[HSE06-D3(BJ)//r2SCAN+rVV10] amorphous Si₃N₄ with F and NH surface densities of 4.3 and 4.3 nm⁻², respectively, etch step (*N)3SiF + HF(g) → (*N)2SiF2 + *NH (HF breaking the Si-N back bond), cleavage of the 1.80 Å bond of the Si initially coordinated by F at 1.58 Å and N at 1.73, 1.77 and 1.80 Å, cell area 1.16 nm² (remark: one patch of a glass that a learned potential made; one site of one small amorphous model; the surface is metastable, as it has a lower form): theoretical thin-slab bandgap (before the etch step, surface states included) = 4.96 eV, E_HOMO (slab, before reaction, vs. vacuum) = -6.93 eV, E_LUMO (slab, before reaction, vs. vacuum) = -1.96 eV, theoretical energy gap E_g of the thin slab with its surface states at the transition state = 5.00 eV
[HSE06-D3(BJ)//r2SCAN+rVV10] α-cristobalite SiO₂(101) surface with 4.9 single silanols/nm², etch step (*NH)(*O)2SiF + HF(g) + H2O(g) → (*NH)(*O)SiF2 + *OH + H2O(g) (HF breaking the Si-O back bond, with H2O as the proton's relay; NH in place of one of the site's O neighbours), simulation cell of 1.63 nm²: theoretical thin-slab bandgap (before the etch step, surface states included) = 6.91 eV, E_HOMO (slab, before reaction, vs. vacuum) = -8.25 eV, E_LUMO (slab, before reaction, vs. vacuum) = -1.34 eV, theoretical electronic band gap of the thin slab model at the end of the step, including surface states, with any evolved gas removed = 7.01 eV, slab HOMO energy vs. vacuum after reaction, with any gas-phase product removed = -8.43 eV, lowest unoccupied eigenvalue of the reacted slab, referenced to the vacuum level, with no gas-phase products present = -1.41 eV
[r2SCAN+rVV10] Si(100)-2×1 with the dangling bond of every dimer atom saturated by one F, etch step (*Si)2(*SiF)Si• + XeF2(g) → (*Si)2(*SiF)SiF + XeF(g) (the dangling bond taking F from XeF2), simulation cell of 1.18 nm² (remark: its k-points omit Γ, so the gap may be too wide): theoretical thin-slab bandgap (before the etch step, surface states included) = 1.09 eV, theoretical electronic band gap of the thin slab model at the end of the step, including surface states, with any evolved gas removed = 1.43 eV